DFT results

* β-Si3N4(0001) with 6.0 × 10¹⁴ OH/cm² and 6.0 × 10¹⁴ NH/cm², etch step (*N)2(*NH)Si(OH) + HF(g) + NH3(g) → (*N)2(*NH)SiF + H2O(g) + NH3(g) (HF replacing OH, with NH3 as the proton's relay), 1.50 nm² cell: rev-vdW-DF2//r2SCAN+rVV10 (remark: r2SCAN+rVV10 missed its lab check on barriers; a higher saddle may lie on the way; a lower path may exist; a proton is already shared or passed in the adsorbed state; the saddle covers only a later part of the step; the surface is metastable, as it has a lower form) Ea (from the adsorbed state) 1.43 eV